Computed values

| compound | symmetry | case | lab value | theory | result |
|---|---|---|---|---|---|
| lithium palladium hydride LiPd₃H₄ | I4/mmm, #139 | (1 0 1) facet | - | DFT-r2SCAN | electron work function 3.87 eV |
| Rb2Si4O9 | C2/m | - | - | DFT-r2SCAN | bulk modulus 29 GPa |
| SiP | I4/m, #87 | - | SiP (Cmc21): density 2.4 g/cm³ (powder) | DFT-r2SCAN | density ρ 2.31 g/cc; E_hull (compound itself excluded from the hull) 28 meV per atom; atomization energy per atom 4.18 eV per atom |
| intermetallic TiNb₄Al | P4/mmm, #123 | (0 0 1) facet | - | DFT (LDA) | surface energy per unit area 2.15 J/m² |
| LuSi₃O | P-3m1, #164 | temperature: 300 | - | r2SCAN+rVV10 | lattice thermal conductivity along [001] at room temperature obtained by solving the BTE with r2SCAN force constants 6.99 W/(m K) |
| CsGeCl3 | P21/c | - | - | r2SCAN+rVV10 | modulus of elasticity in shear 5 GPa; Young's modulus E 12 GPa |
| strontium neodymium oxide Sr₁₂Nd₄O₁₅ | Im-3m, #229 | - | - | DFT-r2SCAN | transparency bandwidth above the lowest plasmon energy 0.00 eV; width of the spectral range with hyperbolic behavior 0.00 eV; CIE 1976 a,b chroma 56; L* colour parameter 57; red–green coordinate a* -21; CIELAB b* 52 |
| RhBO₃ | R-3c, #167 | - | - | r2SCAN, Reuss's bound at 300 K | bulk modulus (Reuss bound) at room temperature calculated with r²SCAN 211.0 GPa |
| Na₂AgPS₄ | I-4, #82 | - | - | DFT-r2SCAN | modulus of elasticity in shear 11 GPa; Young's modulus E 30 GPa |
| Cu3HgZn2GaSiTe8 | P-4 | temperature: 600, bands: hse06, carriers: holes, doping: 19 | - | r2SCAN's bands fitted to HSE06's (with spin-orbit coupling) | band gap used in the calculation (HSE06 with spin-orbit coupling) 0.76 eV |
| BaLaAlSiO₆ | F-43m, #216 | temperature: 600 | - | DFT-r2SCAN | phonon thermal conductivity κph in the direction where it is highest, from the Boltzmann equation with r2SCAN at 600 K 4.12 W/(m K); Tr(κL)/3 of the isotopically pure material at 600 K (BTE, r2SCAN functional) 4.12 W/(m K); τ_4ph⁻¹/τ_tot⁻¹ for heat-carrying modes (r2SCAN-BTE, T = 600 K) 14.1 %; mean free path above which phonons carry half of the heat at 600 K (Boltzmann transport, r²SCAN) 15.6 nm; lattice contribution to the thermal conductivity along a at 600 K (Boltzmann transport, r2SCAN functional) 4.12 W/(m K); κL along b at 600 K (r2SCAN, phonon BTE) 4.12 W/(m K) |
| scandium beryllium silicide ScBeSi | P6₃/mmc, #194 | (10-12) facet | - | DFT-r2SCAN | electron work function 4.14 eV |
| palladium aluminum germanide PdAlGe | Amm2, #38 | - | - | DFT-r2SCAN | density ρ 6.99 g/cc; E_hull (compound itself excluded from the hull) 325 meV per atom; atomization energy per atom 4.15 eV per atom; DOS at the Fermi level 0.24 per eV per atom |
| indium titanium sulfide In₂TiS₅ | C2/m, #12 | - | - | r2SCAN+rVV10 | cell volume per atom 22.3 Å3/atom |
| Ga₇AlSb₄As₄ | Pm, #6 | - | - | G₀W₀@r2SCAN, with spin-orbit coupling where it matters, at 300 K | m*_DOS (holes, G0W0) 0.27 m_0 |
| Ge₅Si | Pbam, #55 | - | - | r2SCANh | calculated smallest direct band-gap energy Eg,dir 1.31 eV; density ρ 4.76 g/cc; E_hull (compound itself excluded from the hull) 40 meV per atom |
| intermetallic BaMg₂Cd₄ | I4/mmm, #139 | - | - | r2SCAN, for the best-conducting or the mean polarisation | lowest plasmon energy (best-conducting or mean polarization) 8.70 eV |
| CdAl₃As₃Se | R3m, #160 | - | - | DFT-r2SCAN | cell volume per atom 24.1 Å3/atom |
| strontium gallium oxide SrGa₂O₄ | P2₁/c, #14 | - | - | DFT-HSE06 | calculated smallest direct band-gap energy Eg,dir 4.92 eV; density ρ 4.77 g/cc; E_hull (compound itself excluded from the hull) -12 meV per atom |
| intermetallic Ba₃ThTl₂Pb₆ | P-3m1, #164 | - | - | r2SCAN+rVV10 | formation energy per atom -0.51 eV per atom |
| Na₄TeO₅ | P-1, #2 | - | - | DFT-r2SCAN | energy of the next band above the CBM at the same k-point, relative to the CBM 1.97 eV; smallest separation ΔE_min to the next band for near-edge hole states 0.00 eV; hole effective mass in the lightest direction 11.97 m_0; mh* along the heaviest direction 36.67 m_0; depth of the highest opposite-spin valence state below the valence band maximum 0.00 eV; energy separation between the highest and second-highest valence bands at the VBM k-point 0.11 eV |
| intermetallic Hf₂Al₃ | Fdd2, #43 | (1 2 0) facet | - | DFT-r2SCAN | surface energy per unit area 1.89 J/m² |
| tantalum boride Ta₃B₈ | Fmmm, #69 | - | - | anisotropic Eliashberg theory in r2SCAN | r2SCAN superconducting critical temperature from the anisotropic Eliashberg equations 0.0 K |
| actinium niobium oxide Ac₃NbO₇ | Cmm2, #35 | (1 1 0) facet | - | DFT-r2SCAN | surface energy per unit area 0.87 J/m² |